DFT results

formula  space group  system  functional  remark  result
indium(II) telluride  -  nanosheet, bilayer, parallel stacking, Te over Te  PBE+D3  -  theoretical electronic band gap 1.26 eV
MnCrRhCo  P4/mmm  2/2 SL  RPBE  -  net magnetic moment μ 1.76 μB per atom
SnZnTe2  -  sheet  HSEsol  -  theoretical lowest direct bandgap 1.733 eV
CsKNa2Au4  Pmmm  1/1 SL  PBE  -  bulk elastic modulus 18 GPa
indium(II) selenide  -  nanosheet, bilayer, 180° twist, Se above a hollow site  HSE06  -  theoretical lowest direct bandgap 1.808 eV
Pb2CSn  P6_3mc  -  LDA  -  mean atomic volume 25.0 Å3/atom
InGaS2  -  sheet, two layers, turned 180°, S over In  PET-OMAD-S+D3(BJ) (machine-learned potential)  -  binding energy per unit area between the two layers 0.435 J/m2
HfSTe  -  nanosheet  PBE+D3(BJ)  -  ionization potential 5.24 eV
Sb2SeTe2  -  sheet, two layers, parallel, Te over Te  LDA  doubtful  electron affinity χ 4.96 eV
InGaSSe  -  nanosheet, bilayer, 180° twist, Se on top of S  HSE06@PBE  -  theoretical lowest direct bandgap 1.960 eV
PdNiSi2  Pmmn  -  LDA  -  density of states within about 0.4 eV of the Fermi energy 0.279 states/eV per atom
LiAg2Ge  Fm-3m  -  vdW-DF-C09  -  theoretical electronic band gap 0.00 eV